At the PBEsol level, a dilute solid solution of germanium in WSi2 [C2/m] shows an enthalpy of solution of Ge substituting for Si of 0.25 eV, an enthalpy of solution of Ge substituting for Si at the solubility limit of 0.25 eV and a Ge_Si defect relaxation volume ΔV_rel of 2.3 Å3.